Within DD-RSH-CAM, a Zr(W) center in tungstia (No. 14) (remark: this charge state isn't settled) is found to have a nearest-neighbor Zr-O distance (charge state +2) of 1.91 angstrom, a distance of the Zr atom from the lattice site, charge +2 of 0.64 angstrom, a nearest-neighbor Zr-O distance (charge state +1) of 1.92 angstrom, a distance of the Zr atom from the lattice site, charge +1 of 0.46 angstrom, a nearest-neighbor Zr-O distance (charge state -2) of 1.92 angstrom and a distance of the Zr atom from the lattice site, charge -2 of 0.08 angstrom. A Zr(Nb) center in ferroelectric lithium metaniobate was studied in DFT (r2SCAN), where its nearest-neighbor Zr-O distance (charge state +3) equals 1.95 angstrom and its distance of the Zr atom from the lattice site, charge +3 equals 0.33 angstrom. A Zr(Sr) center in cubic strontium titanium trioxide (No. 221) was studied in hybrid DFT (HSE06), where its nearest-neighbor Zr-O distance (charge state +2) equals 2.03 angstrom and its distance of the Zr atom from the lattice site, charge +2 equals 0.75 angstrom. Within DFT (r2SCAN), a Zr(Ta) center in B-ditantalum pentoxide is found to have a nearest-neighbor Zr-O distance (charge state +1) of 1.95 angstrom, a distance of the Zr atom from the lattice site, charge +1 of 0.27 angstrom, a nearest-neighbor Zr-O distance (charge state 0) of 1.98 angstrom and a distance of the Zr atom from the lattice site, charge 0 of 0.14 angstrom.